O on F's site in BaSnF6 in R-3 was studied in HSE, where its transition level above valence band (+2/+1) equals 1.15 eV, its transition level below conduction band (+2/+1) equals 6.70 eV, its transition level above valence band (+1/0) equals 1.99 eV, its transition level below conduction band (+1/0) equals 5.85 eV, its transition level above valence band (0/-1) equals 4.59 eV and its transition level below conduction band (0/-1) equals 3.26 eV.